Computed values

compound  space group  system  theory  result
LiTl  Pm-3m  -  HISS  near-Fermi-level density of states (DOS, window half-width ≈ 0.2 eV) 0.292 states/eV per atom; average Fermi velocity 15.03 10⁵ m/s
tetragonal Ni8Ti(100)  I4/mmm  14.9 Å film  DFT (r2SCAN)  near-Fermi-level density of states (DOS, window half-width ≈ 0.2 eV) 0.896 states/eV per atom; spin polarization around the Fermi energy -64.85 %; largest atomic spin magnetic moment 0.959 μ_B